DFT results

Sr8Te3SeH8 [C2/m] / SCAN (remark: doubtful: it includes the strain energy of another functional's geometry) / energy of mixing from Sr2TeH2 and Sr2SeH2 in the I4/mmm structure: 6.495 meV/atom
Sr8TeSe3H8 [C2/m] / SCAN (remark: doubtful: it includes the strain energy of another functional's geometry) / energy of mixing from Sr2TeH2 and Sr2SeH2 in the I4/mmm structure: 6.974 meV/atom